Simulation summary

Compound	Space group	Theory	Result
NaCaVO4	Cmcm	r²SCAN	magnitude of C$_{Q}$(Ca) 5.30 MHz; maximum calcium nuclear quadrupole resonance (NQR) frequency 1.09 MHz; EFG tensor eigenvalue V$_{zz}$ for V 2.10 ×10²¹ V/m²; asymmetry parameter of the electric field gradient at V 0.33; magnitude of C$_{Q}$(V) 2.64 MHz; maximum vanadium nuclear quadrupole resonance (NQR) frequency 0.559 MHz
V$_{6}$MoRu	No. 38	r²SCAN	magnitude of C$_{Q}$(Ru) 19.7 MHz; maximum ruthenium nuclear quadrupole resonance (NQR) frequency 5.38 MHz
KMgAlH$_{6}$	No. 149	r²SCAN	magnitude of C$_{Q}$(Mg) 2.55 MHz; maximum magnesium nuclear quadrupole resonance (NQR) frequency 0.764 MHz; EFG tensor eigenvalue V$_{zz}$ for Al 0.131 ×10²¹ V/m²; asymmetry parameter of the electric field gradient at Al 0.00; magnitude of C$_{Q}$(Al) 0.465 MHz; maximum aluminum nuclear quadrupole resonance (NQR) frequency 0.140 MHz
BiTaO$_{4}$	No. 15	r²SCAN	magnitude of C$_{Q}$(Ta) 1304 MHz; maximum tantalum nuclear quadrupole resonance (NQR) frequency 279 MHz
Sc2GeP	R-3m	r²SCAN	magnitude of C$_{Q}$(Ge) 76.2 MHz; maximum germanium nuclear quadrupole resonance (NQR) frequency 12.7 MHz; EFG tensor eigenvalue V$_{zz}$ for P -0.13 ×10²¹ V/m²; asymmetry parameter of the electric field gradient at P 0.00
La$_{3}$CrIn$_{3}$Ge$_{2}$	No. 189	r²SCAN	magnitude of C$_{Q}$(Cr) 5.41 MHz; maximum chromium nuclear quadrupole resonance (NQR) frequency 2.71 MHz; EFG tensor eigenvalue V$_{zz}$ for In -14.7 ×10²¹ V/m²; asymmetry parameter of the electric field gradient at In 0.12; magnitude of C$_{Q}$(In) 274 MHz; maximum indium nuclear quadrupole resonance (NQR) frequency 45.6 MHz
TaNiRuPt	No. 47	r²SCAN	magnitude of C$_{Q}$(Ni) 9.20 MHz; maximum nickel nuclear quadrupole resonance (NQR) frequency 5.13 MHz; EFG tensor eigenvalue V$_{zz}$ for Ru -5.95 ×10²¹ V/m²; asymmetry parameter of the electric field gradient at Ru 0.91; magnitude of C$_{Q}$(Ru) 66.1 MHz; maximum ruthenium nuclear quadrupole resonance (NQR) frequency 17.8 MHz
Li$_{2}$PdH$_{5}$	No. 63	r²SCAN	magnitude of C$_{Q}$(Pd) 55.1 MHz; maximum palladium nuclear quadrupole resonance (NQR) frequency 16.5 MHz
Mn(NH$_{2}$SO$_{3}$)$_{2}$·4H$_{2}$O	No. 14	r2SCAN+U+rVV10	magnitude of C$_{Q}$(Mn) 19.1 MHz; maximum manganese nuclear quadrupole resonance (NQR) frequency 5.06 MHz; EFG tensor eigenvalue V$_{zz}$ for S 2.40 ×10²¹ V/m²; asymmetry parameter of the electric field gradient at S 0.73; magnitude of C$_{Q}$(S) 4.03 MHz; maximum sulfur nuclear quadrupole resonance (NQR) frequency 2.18 MHz
K$_{2}$GaCl$_{4}$F	No. 123	r2SCAN+rVV10	magnitude of C$_{Q}$(Ga) 17.8 MHz; maximum gallium nuclear quadrupole resonance (NQR) frequency 8.92 MHz; EFG tensor eigenvalue V$_{zz}$ for Cl 12.2 ×10²¹ V/m²; asymmetry parameter of the electric field gradient at Cl 0.01; magnitude of C$_{Q}$(Cl) 24.1 MHz; maximum chlorine nuclear quadrupole resonance (NQR) frequency 12.1 MHz
Ta$_{2}$NbZn	No. 11	r²SCAN	magnitude of C$_{Q}$(Zn) 7.08 MHz; maximum zinc nuclear quadrupole resonance (NQR) frequency 1.89 MHz
Zr$_{2}$Pd$_{2}$Sn	No. 127	r²SCAN	magnitude of C$_{Q}$(Pd) 92.2 MHz; maximum palladium nuclear quadrupole resonance (NQR) frequency 24.6 MHz; EFG tensor eigenvalue V$_{zz}$ for Sn 8.67 ×10²¹ V/m²; asymmetry parameter of the electric field gradient at Sn 0.00
Cs3InSb2	Ibam	r2SCAN+rVV10	magnitude of C$_{Q}$(Sb) 345 MHz; maximum antimony nuclear quadrupole resonance (NQR) frequency 103 MHz
Ni$_{5}$GaBi	No. 123	r²SCAN	magnitude of C$_{Q}$(Bi) 257 MHz; maximum bismuth nuclear quadrupole resonance (NQR) frequency 42.8 MHz
LiAl$_{2}$Br$_{8}$	No. 12	r2SCAN+rVV10	magnitude of C$_{Q}$(Al) 1.74 MHz; maximum aluminum nuclear quadrupole resonance (NQR) frequency 0.474 MHz
CaLaBi	No. 139	r2SCAN+rVV10	magnitude of C$_{Q}$(La) 75.3 MHz; maximum lanthanum nuclear quadrupole resonance (NQR) frequency 15.5 MHz; EFG tensor eigenvalue V$_{zz}$ for Bi -2.90 ×10²¹ V/m²; asymmetry parameter of the electric field gradient at Bi 0.00; magnitude of C$_{Q}$(Bi) 29.6 MHz; maximum bismuth nuclear quadrupole resonance (NQR) frequency 4.93 MHz
ZnMnIrO$_{6}$	No. 163	r2SCAN+U	magnitude of C$_{Q}$(Mn) 8.83 MHz; maximum manganese nuclear quadrupole resonance (NQR) frequency 2.65 MHz; EFG tensor eigenvalue V$_{zz}$ for O -7.38 ×10²¹ V/m²; asymmetry parameter of the electric field gradient at O 0.42; magnitude of C$_{Q}$(O) 4.57 MHz; maximum oxygen nuclear quadrupole resonance (NQR) frequency 1.33 MHz
Na$_{2}$PdNpO$_{6}$	No. 148	r²SCAN	magnitude of C$_{Q}$(O) 6.93 MHz; maximum oxygen nuclear quadrupole resonance (NQR) frequency 2.08 MHz
Na4 Ni1 O6 Ru1	C2	r2SCAN+U	magnitude of C$_{Q}$(Ru) 38.9 MHz; maximum ruthenium nuclear quadrupole resonance (NQR) frequency 10.8 MHz
ordered Cs$_{0.5}$Na$_{0.5}$N$_{2}$	No. 141	r²SCAN	magnitude of C$_{Q}$(Na) 2.68 MHz; maximum sodium nuclear quadrupole resonance (NQR) frequency 1.34 MHz; EFG tensor eigenvalue V$_{zz}$ for N -5.08 ×10²¹ V/m²; asymmetry parameter of the electric field gradient at N 0.20; magnitude of C$_{Q}$(N) 2.51 MHz; maximum nitrogen nuclear quadrupole resonance (NQR) frequency 2.01 MHz
K2CeI4Br2	C2/m	r2SCAN+rVV10	magnitude of C$_{Q}$(Br) 36.8 MHz; maximum bromine nuclear quadrupole resonance (NQR) frequency 18.6 MHz
VOF3	P212121	r2SCAN+rVV10	magnitude of C$_{Q}$(O) 1.54 MHz; maximum oxygen nuclear quadrupole resonance (NQR) frequency 0.428 MHz
HfPd8Zn2	C2/m	r²SCAN	magnitude of C$_{Q}$(Zn) 5.37 MHz; maximum zinc nuclear quadrupole resonance (NQR) frequency 1.59 MHz
C12H12CoN8O2	P21/c	r2SCAN+rVV10	magnitude of C$_{Q}$(O) 10.2 MHz; maximum oxygen nuclear quadrupole resonance (NQR) frequency 2.72 MHz
cadmium ferrite (CdFe$_{2}$O$_{4}$)	-	r2SCAN+U	magnitude of C$_{Q}$(O) 0.478 MHz; maximum oxygen nuclear quadrupole resonance (NQR) frequency 0.137 MHz
NaGdOSe	I-4m2	r²SCAN	magnitude of C$_{Q}$(Gd) 500 MHz; maximum gadolinium nuclear quadrupole resonance (NQR) frequency 254 MHz; EFG tensor eigenvalue V$_{zz}$ for Se -1.83 ×10²¹ V/m²; asymmetry parameter of the electric field gradient at Se 0.99
Rh$_{3}$CuGa$_{4}$	No. 139	r²SCAN	magnitude of C$_{Q}$(Ga) 24.2 MHz; maximum gallium nuclear quadrupole resonance (NQR) frequency 12.1 MHz
MnCo5Zn2	I4/mmm	r²SCAN	magnitude of C$_{Q}$(Zn) 1.79 MHz; maximum zinc nuclear quadrupole resonance (NQR) frequency 0.537 MHz
MgPd$_{4}$Sb	No. 12	r²SCAN	magnitude of C$_{Q}$(Sb) 52.5 MHz; maximum antimony nuclear quadrupole resonance (NQR) frequency 15.6 MHz
Sc$_{2}$Ni$_{3}$Ge	No. 166	r²SCAN	magnitude of C$_{Q}$(Ni) 6.68 MHz; maximum nickel nuclear quadrupole resonance (NQR) frequency 3.57 MHz; EFG tensor eigenvalue V$_{zz}$ for Ge 0.04 ×10²¹ V/m²; asymmetry parameter of the electric field gradient at Ge 0.00; magnitude of C$_{Q}$(Ge) 0.209 MHz; maximum germanium nuclear quadrupole resonance (NQR) frequency 0.035 MHz
Sr$_{2}$Mg$_{2}$Zn$_{3}$	No. 12	r²SCAN	magnitude of C$_{Q}$(Mg) 3.85 MHz; maximum magnesium nuclear quadrupole resonance (NQR) frequency 1.04 MHz
fluornatrocoulsellite (Na$_{3}$CaMg$_{3}$AlF$_{14}$)	-	r²SCAN	magnitude of C$_{Q}$(Ca) 5.09 MHz; maximum calcium nuclear quadrupole resonance (NQR) frequency 1.09 MHz; EFG tensor eigenvalue V$_{zz}$ for Mg -0.82 ×10²¹ V/m²; asymmetry parameter of the electric field gradient at Mg 0.94; magnitude of C$_{Q}$(Mg) 3.96 MHz; maximum magnesium nuclear quadrupole resonance (NQR) frequency 1.06 MHz